{"formula": "V2TaN3", "sg": "Cm, No. 8", "xc": "DFT-PBEsol", "average DOS within approximately ±0.2 eV of the Fermi level [states/eV per atom]": 0.132}